{"formula": "ZrV2O6H2", "case": "neutral H vacancy in a sheet, 33-atom cell", "xc": "DFT (PBE)", "height between the outermost atoms [Å]": 6.576, "mean outward shift of the defect site's first shell of neighbours [Å]": 0.098, "largest shift of a host atom [Å]": 0.098}
{"formula": "Sb4SeTe5", "case": "neutral Te vacancy (site 1 of 3) in a sheet, 20-atom cell", "xc": "DFT (PBEsol)", "height between the outermost atoms [Å]": 7.271, "mean outward shift of the defect site's first shell of neighbours [Å]": -0.082, "largest shift of a host atom [Å]": 0.351}
{"formula": "Bi3SbTe6", "case": "point defect V_Te× (site 5 of 6) in a sheet, periodic cell with 20 atoms", "xc": "DFT (PBEsol)", "height between the outermost atoms [Å]": 7.416, "mean outward shift of the defect site's first shell of neighbours [Å]": -0.078, "largest shift of a host atom [Å]": 0.200}
{"formula": "Bi2Se3", "case": "point defect V_Se× (3-fold site) in a sheet, periodic cell with 35 atoms", "xc": "DFT (PBE)", "height between the outermost atoms [Å]": 7.005, "mean outward shift of the defect site's first shell of neighbours [Å]": -0.068, "largest shift of a host atom [Å]": 0.123}
{"formula": "GaTe", "case": "neutral Te vacancy in a sheet, 36-atom cell", "xc": "DFT (PBE)", "height between the outermost atoms [Å]": 5.333, "mean outward shift of the defect site's first shell of neighbours [Å]": -0.288, "largest shift of a host atom [Å]": 0.355}
{"formula": "MnNiCl4", "case": "In substituting for Mn in a sheet, 16.7% In", "xc": "DFT (PBEsol)", "height between the outermost atoms [Å]": 2.772, "mean distance from the doped site to its 6 nearest neighbours [Å]": 2.516, "change in area per atom [%]": 0.913}
{"formula": "GeSb2SeTe3", "case": "point defect Se_Sb× (site 1 of 2) in a sheet, periodic cell with 28 atoms", "xc": "DFT (PBE)", "height between the outermost atoms [Å]": 10.92, "mean outward shift of the defect site's first shell of neighbours [Å]": 0.093, "largest shift of a host atom [Å]": 0.182}
{"formula": "Ge2PBr", "case": "point defect Te_Br in a sheet, 25% Te doping", "xc": "DFT (PBE)", "height between the outermost atoms [Å]": 8.650, "mean distance from the doped site to its 2 nearest neighbours [Å]": 2.671, "change in area per atom [%]": 2.716}
{"formula": "GeSb2Te4", "case": "neutral Sb vacancy (site 1 of 2) in a sheet, 28-atom cell", "xc": "DFT (PBEsol)", "height between the outermost atoms [Å]": 10.83, "mean outward shift of the defect site's first shell of neighbours [Å]": -0.114, "largest shift of a host atom [Å]": 0.452}
{"formula": "BAs", "sg": "P63/mmc", "case": "sheet, 4 layers", "xc": "rev-vdW-DF2", "remark": "doubtful", "height between the outermost atoms [Å]": 11.11}
{"formula": "SnTiSe4", "case": "point defect In_Sn in a sheet, 16.7% In doping", "xc": "DFT (PBEsol)", "height between the outermost atoms [Å]": 3.396, "mean distance from the doped site to its 6 nearest neighbours [Å]": 2.735, "change in area per atom [%]": -0.375}
{"formula": "GeSc2SeTe3", "case": "point defect V_Se× in a sheet, periodic cell with 28 atoms", "xc": "DFT (PBEsol)", "height between the outermost atoms [Å]": 10.55, "mean outward shift of the defect site's first shell of neighbours [Å]": 0.294, "largest shift of a host atom [Å]": 0.295}
{"formula": "NbSe2", "case": "point defect V_Se× in a sheet, periodic cell with 36 atoms", "xc": "DFT (PBEsol)", "height between the outermost atoms [Å]": 3.415, "mean outward shift of the defect site's first shell of neighbours [Å]": 0.261, "largest shift of a host atom [Å]": 0.572}
{"formula": "GeAsSe", "case": "point defect V_Se× in a sheet, periodic cell with 24 atoms", "xc": "DFT (PBEsol)", "height between the outermost atoms [Å]": 3.387, "mean outward shift of the defect site's first shell of neighbours [Å]": -0.236, "largest shift of a host atom [Å]": 0.399}
{"formula": "HfSe2", "case": "Br substituting for Se in a sheet, 4.17% Br", "xc": "DFT (PBEsol)", "height between the outermost atoms [Å]": 3.238, "mean distance from the doped site to its 3 nearest neighbours [Å]": 2.808, "change in area per atom [%]": -0.628}
{"formula": "PtSSe", "case": "point defect As_S in a sheet, 12.5% As doping", "xc": "DFT (PBEsol)", "height between the outermost atoms [Å]": 2.702, "mean distance from the doped site to its 3 nearest neighbours [Å]": 2.445, "change in area per atom [%]": 1.424}
{"formula": "BiSb3Se4Te2", "case": "point defect V_Sb× (site 1 of 3) in a sheet, periodic cell with 20 atoms", "xc": "r2SCAN meta-GGA", "height between the outermost atoms [Å]": 7.381, "mean outward shift of the defect site's first shell of neighbours [Å]": 0.051, "largest shift of a host atom [Å]": 0.491}
{"formula": "ordered Sc2S1.5Se1.5", "case": "point defect V_S× (3-fold site) in a sheet, periodic cell with 20 atoms", "xc": "DFT (PBE)", "height between the outermost atoms [Å]": 6.317, "mean outward shift of the defect site's first shell of neighbours [Å]": 0.192, "largest shift of a host atom [Å]": 0.218}
{"formula": "BiSbSTe2", "case": "point defect As_Te (next to 3 Sb) in a sheet, 25% As doping", "xc": "DFT (PBEsol)", "height between the outermost atoms [Å]": 7.086, "mean distance from the doped site to its 3 nearest neighbours [Å]": 2.721, "change in area per atom [%]": -4.291}
{"formula": "C", "case": "point defect P_C in a sheet, 3.12% P doping", "xc": "r2SCAN meta-GGA", "height between the outermost atoms [Å]": 1.266, "mean distance from the doped site to its 3 nearest neighbours [Å]": 1.751, "change in area per atom [%]": 1.092}
{"formula": "W2Se3S", "case": "As substituting for S in a sheet, 25% As", "xc": "DFT (PBEsol)", "height between the outermost atoms [Å]": 3.502, "mean distance from the doped site to its 3 nearest neighbours [Å]": 2.564, "change in area per atom [%]": 0.315}
{"formula": "ordered Mg0.5Cd0.5I2", "case": "point defect V_I× (next to 1 Cd and 2 Mg) in a sheet, periodic cell with 36 atoms", "xc": "DFT (PBEsol)", "height between the outermost atoms [Å]": 3.540, "mean outward shift of the defect site's first shell of neighbours [Å]": 0.354, "largest shift of a host atom [Å]": 0.374}
{"formula": "Ga4Te2SeS", "case": "Ge substituting for Ga (next to 1 Ga, 1 S and 2 Te) in a sheet, 12.5% Ge", "xc": "DFT (PBEsol)", "height between the outermost atoms [Å]": 5.206, "mean distance from the doped site to its 4 nearest neighbours [Å]": 2.587, "change in area per atom [%]": 0.956}
{"formula": "CoSi2", "case": "slab model of the (111) surface, approximately 12 Å thick", "xc": "DFT (PBE)", "remark": "doubtful", "height between the outermost atoms [Å]": 10.52}